DFT results

| compound | space group | functional | mean distance from the Nb site to its 3 nearest neighbours [Å] |
|---|---|---|---|
| TiNb$_{2}$HfN$_{2}$ | Pm | r2SCAN | 2.185 |
| Nb$_{3}$TaCN | Cm | r2SCAN | 2.181 |
| Zr$_{2}$NbS$_{3}$Te$_{3}$ | Cm | r2SCAN+D3(BJ) | 2.474 |
| Ti$_{2}$NbHfN$_{2}$ | Pm | r2SCAN | 2.183 |